With MACE-MPA-0 (machine-learned potential), we obtain for the (110) surface of AuCu [Pm-3m] (6.5 Å film) an E_surf of 0.9 J/m².
Calculations on a (010) film of Nb3MoRu2 (about 13 Å thick ({110} on the underlying cubic axes), with Ir for the outermost Ru) with BLYP yield a work function of 3.7 eV.